Simulation summary

Task: estimate the transition-state theory on optB88-vdW//r²SCAN+rVV10 result for the reaction C4H11O3Si* + H* → Si(nBu)(OH)3 at a full inhibitor layer of butyltrihydroxysilane (bound by Si(nBu)(OH)3 + OH* → SiC4H11O3* + H2O; 4.2 per nm²) on a-HfO2 with an OH site density of 6.7 sites/nm² (slab cell with a surface area of 1.19 nm²) (remark: r2SCAN+rVV10 missed its lab check on layers' densities and losses; one patch of a glass that a learned potential made; the loss may only thin the layer; the reference surface relaxed to a lower form).
Answer: log₁₀ of the net reaction rate per surface site (s⁻¹) at 150 °C, side reactions ignored -7.3, log₁₀ of the net reaction rate per surface site (s⁻¹) at 250 °C, side reactions ignored -1.8, log₁₀ of the net reaction rate per surface site (s⁻¹) at 350 °C, side reactions ignored 1.9 and log₁₀ of the net reaction rate per surface site (s⁻¹) at 450 °C, side reactions ignored 4.6

Q: What does transition-state theory on optB88-vdW//r²SCAN+rVV10 give for the reaction [C4H9O3P]H* + HfCl4 → [C4H9O3P]HfCl3* + HCl at a full inhibitor layer of butylphosphonic acid (bound by BuPO3H2 → PC4H10O3* + ½ H2; 5.2 per nm²) on bare cubic-phase TaN(100) with a distortion (1.54 nm² periodic slab, gas held at 10 Pa) (remark: not checked against measurements; a higher saddle may lie on the way; from a constrained structure, not a true saddle; the ideal slab's distortion is peculiar to this cell; the separated products may be too high; with estimated vibrations)?
A: The log₁₀ of the net reaction rate per surface site (s⁻¹) at 150 °C, side reactions ignored is -25.5, the log₁₀ of the net reaction rate per surface site (s⁻¹) at 250 °C, side reactions ignored is -20.8 and the log₁₀ of the net reaction rate per surface site (s⁻¹) at 350 °C, side reactions ignored is -17.6.

Q: What does transition-state theory on rev-vdW-DF2//r²SCAN+rVV10 give for the reaction O-[C3H9Si]* + TiBr4 → O-TiBr3* + [C3H9Si]Br at a full inhibitor layer of (dimethylamino)trimethylsilane (bound by SiMe3(NMe2) + H* → SiC3H9* + C2H7N; 2.8 per nm²) on a-SiO2 with an OH site density of 4.1 sites/nm² (1.45 nm² periodic slab, gas held at 10 Pa) (remark: not checked against measurements; one patch of a glass that a learned potential made; the slab has a lower form; with estimated vibrations)?
A: The log₁₀ of the net reaction rate per surface site (s⁻¹) at 250 °C, side reactions ignored is -17.2, the log₁₀ of the net reaction rate per surface site (s⁻¹) at 400 °C, side reactions ignored is -13.6 and the log₁₀ of the net reaction rate per surface site (s⁻¹) at 550 °C, side reactions ignored is -11.2.

Task: estimate the transition-state theory on rev-vdW-DF2//r²SCAN+rVV10 result for the reaction O-[C3H9Si]* + HfCl4 → O-HfCl3* + [C3H9Si]Cl at a full inhibitor layer of (dimethylamino)trimethylsilane (bound by SiMe3(NMe2) + H* → SiC3H9* + C2H7N; 2.8 per nm²) on hydroxylated (0001) face of hexagonal wurtzite ZnO with OH in bridging positions at 5.6 groups per nm² (1.44 nm² periodic slab, gas held at 10 Pa) (remark: not checked against measurements; from a constrained structure, not a true saddle; the polar slab has an unscreened field; the top may be a constrained point on the way into the layer; with estimated vibrations).
Answer: log₁₀ of the net reaction rate per surface site (s⁻¹) at 150 °C, side reactions ignored -6.7, log₁₀ of the net reaction rate per surface site (s⁻¹) at 250 °C, side reactions ignored -5.6 and log₁₀ of the net reaction rate per surface site (s⁻¹) at 350 °C, side reactions ignored -4.8

Task: estimate the transition-state theory on rev-vdW-DF2//r²SCAN+rVV10 result for the reaction C4H10O3P* + H2 → BuPO3H2 + H* at a full inhibitor layer of butylphosphonic acid (bound by BuPO3H2 → PC4H10O3* + ½ H2; 5.9 per nm²) on bare Mo(110) surface (1.54 nm² periodic slab, gas held at 10 Pa) (remark: r2SCAN+rVV10 missed its lab check on layers' densities and losses; a higher saddle may lie on the way; a lower path may exist; other bonds change too; the loss may only thin the layer).
Answer: log₁₀ of the net reaction rate per surface site (s⁻¹) at 150 °C, side reactions ignored -10.9, log₁₀ of the net reaction rate per surface site (s⁻¹) at 250 °C, side reactions ignored -8.2, log₁₀ of the net reaction rate per surface site (s⁻¹) at 350 °C, side reactions ignored -6.4 and log₁₀ of the net reaction rate per surface site (s⁻¹) at 450 °C, side reactions ignored -5.1

Task: estimate the transition-state theory on r²SCAN+rVV10 result for the reaction CoCp(CO)2 → Co(C5H5)(CO)* + CO (CoCp(CO)2 = dicarbonyl(cyclopentadienyl)cobalt) on O-terminated TiN(111) with 1 ML O on the sites of the next N layer and H on 1/3 of the O atoms (0.93 nm² periodic slab, gas held at 10 Pa) (remark: this method missed its lab check on sticking probabilities; a lower path may exist; a structure isn't fully relaxed; with estimated vibrations).
Answer: log₁₀ of the net reaction rate per surface site (s⁻¹) at 150 °C, side reactions ignored -12.8, log₁₀ of the net reaction rate per surface site (s⁻¹) at 250 °C, side reactions ignored -10.5, log₁₀ of the net reaction rate per surface site (s⁻¹) at 350 °C, side reactions ignored -8.9 and log₁₀ of the net reaction rate per surface site (s⁻¹) at 450 °C, side reactions ignored -7.7

Q: What does transition-state theory on r²SCAN+rVV10 give for the reaction [C8H18O3P]* + MoCl5 → Cl* + [C8H18O3P]MoCl4* at a full inhibitor layer of octylphosphonic acid (bound by OctPO3H2 → PC8H18O3* + ½ H2; 5.4 per nm²), less one molecule per cell, on bare W(110) surface (1.48 nm² periodic slab, gas held at 10 Pa) (remark: not checked against measurements; from a constrained structure, not a true saddle; the adsorbed precursor is ionized, so this holds only at about one per cell; the product can fall back, so it assumes a further step that takes 1 s; the reference layer relaxed to a lower form; with estimated vibrations)?
A: The log₁₀ of the net reaction rate per surface site (s⁻¹) at 250 °C, side reactions ignored is 4.1, the log₁₀ of the net reaction rate per surface site (s⁻¹) at 400 °C, side reactions ignored is 3.8 and the log₁₀ of the net reaction rate per surface site (s⁻¹) at 550 °C, side reactions ignored is 0.9.

Q: What does transition-state theory on optB88-vdW//r²SCAN+rVV10 give for the reaction Ru(tmm)(CO)3 → Ru(tmm)(CO)2* + CO (Ru(tmm)(CO)3 = tricarbonyl(trimethylenemethane)ruthenium) at a full inhibitor layer of 3-hexyne (bound by hexyne + H* → C6H11*; 2.7 per nm²) on amorphous MoO3 with 4.1 OH per nm² (a model of molybdenum's native oxide) (1.46 nm² cell, gas at 10 Pa) (remark: not checked against measurements; an unconfirmed saddle; one patch of a glass that a learned potential made; with estimated vibrations)?
A: The log₁₀ of the net reaction rate per surface site (s⁻¹) at 150 °C, side reactions ignored is -14.2, the log₁₀ of the net reaction rate per surface site (s⁻¹) at 250 °C, side reactions ignored is -11.4 and the log₁₀ of the net reaction rate per surface site (s⁻¹) at 350 °C, side reactions ignored is -9.5.